{"compound": "Mo₂Ta₆Hf", "space_group": "C2/m, no. 12", "method": "PET-OMAD-S (machine-learned potential)", "Voigt–Reuss–Hill shear modulus [GPa]": 52.52, "E_VRH [GPa]": 143.3, "isotropic Poisson ratio (VRH)": 0.364, "polycrystalline longitudinal sound velocity [km s⁻¹]": 3.997, "aggregate shear-wave velocity V_S [km s⁻¹]": 1.846, "Debye temperature (elastic) [K]": 238.8}
{"compound": "ordered Y₂ZnSn₀.₅Si₀.₅N₄", "space_group": "Cm, no. 8", "method": "PBEsol", "mass density [g cm⁻³]": 4.955, "mean nearest-neighbour distance [Å]": 1.975, "unit-cell parameter a [Å]": 10.56, "b lattice parameter [Å]": 6.980, "c-axis length [Å]": 8.428, "angle between the a and c axes of the conventional cell [deg]": 126.5}
{"compound": "AlGa₂PAs₂", "space_group": "C2, no. 5", "system": "neutral interstitial Ga, 48-atom cell, from the pure elements", "method": "MACE-MPA-0 (machine-learned potential)", "formation energy [eV]": 2.0}
{"compound": "Ba2SeTe", "space_group": "P4/mmm", "system": "(110) surface, 13.5 Å film", "method": "r2SCAN", "ionization energy [eV]": 4.5}
{"compound": "ZnPt₈Sr₃", "space_group": "Cm, no. 8", "system": "neutral Pt monovacancy (site 1 of 4), 36-atom cell", "method": "SOGGA11", "electronic density of states near the Fermi level (within about 0.4 eV) [states/eV per atom]": 0.489}
{"compound": "(112̄0)-oriented AlCoLa₂O₆ surface", "space_group": "R3̄, no. 148", "system": "8.0 Å film", "method": "PBEsol", "electron affinity χ [eV]": 4.7}
{"compound": "HgCuF₅", "space_group": "P1̄, no. 2", "system": "Br dopant on a F site (next to 2 Cu), 1 in 20", "method": "HSE06", "remark": "doubtful", "computed widest gap in the density of states around E_F [eV]": 1.981}
{"compound": "VMoTa₂S₈", "space_group": "Pmm2, no. 25", "system": "neutral H in an interstitial position, 24-atom cell, from the pure elements", "method": "r2SCAN+D3(BJ)", "formation energy [eV]": 0.0}